Within rMS-RPBEl, CoMn (P4/mmm) is found to have a density of electronic states g(E) within roughly 0.4 eV on either side of the Fermi level of 1.153 states/eV per atom and a highest spin moment of any atom of 2.423 μ_B.
Within r2SCAN meta-GGA, monoclinic Nb6Cr (C2/m) (+2% (010) biaxial strain) is found to have a lattice parameter along the a axis of 10.44 Å, a cell parameter along the b axis of 3.157 Å, a cell parameter along the c axis of 7.454 Å, a calculated density of 8.344 g cm⁻³, a mean nearest-neighbour (NN) spacing of 2.738 Å and a smallest first-neighbour distance of niobium of 2.697 Å.
monoclinic Ta2Nb4FeIr (Pm) was studied in DFT (PBEsol), where its E_form equals -0.25 eV per atom.
Within PET-OMat-S (machine-learned potential), orthorhombic YPdMn (Pmma) (remark: not the ground state; doubtful: it relaxed to a cell whose proportions differ from the given one's by over 8%) is found to have a bulk modulus of 72 GPa.
Within PET-MAD-S 1.6 (machine-learned potential), Ru2Ni3Al3Si2 (Amm2) (+3% biaxial strain in the (001) plane, other dimensions held) is found to have a strain energy of 26.82 meV atom⁻¹ and a mean in-plane stress (negative in compression) of 11.07 GPa.
Within PET-OMat-S (machine-learned potential), tetragonal NbRu5Al4 (P4/mmm) is found to have a bulk modulus of 200 GPa.
monoclinic NbCdI4 (C2/m) was studied in vdW-DF-C09 (remark: doubtful: the cells may be in different spin or electronic states, so their differences needn't come from the stated change), where its atomic volume equals 32.8 Å3/atom.
Within HSE06 hybrid DFT, orthorhombic Sc2SbS (Pmmn) is found to have a density of electronic states g(E) within roughly 0.2 eV on either side of the Fermi level of 0.388 states/eV per atom.
Within DFT (PBEsol), orthorhombic W2NiPt (Pmmm) is found to have an atomic volume of 14.1 Å3/atom.
trigonal MgHgCdS3 (P3m1) was studied in PET-OMAD-S (machine-learned potential), where its atomic volume equals 24.2 Å3/atom.
orthorhombic C4H6I2N2Zn (Cmcm) (at 2 gigapascals) was studied in DFT-LDA, where its calculated direct gap E_g,dir equals 3.565 eV.
Within HSE06+D3(BJ), Hf5S6Te4 (P3m1) (+2.25% biaxial strain in the (0001) plane) is found to have a calculated direct gap E_g,dir of 0.815 eV.
monoclinic FeTi2Si2 (C2/m) was studied in HSE06 hybrid DFT (remark: doubtful: it includes the strain energy of another functional's geometry), where its E_form equals -0.52 eV per atom.
rhombohedral Tl3AsS3 (R3m) (+0.8% (0001) biaxial strain) was studied in vdW-DF-cx, where its strain energy equals 0.401 meV atom⁻¹ and its mean in-plane stress (negative in compression) equals 0.297 GPa.
Within r2SCAN+D3(BJ), monoclinic TaWS2Se2 (Pm) is found to have an E_form of -0.91 eV per atom.
Within HSE06 hybrid DFT, tetragonal MnLi2SiTe4 (I-42m) (remark: doubtful: it includes the strain energy of another functional's geometry) is found to have an E_form of -0.65 eV per atom.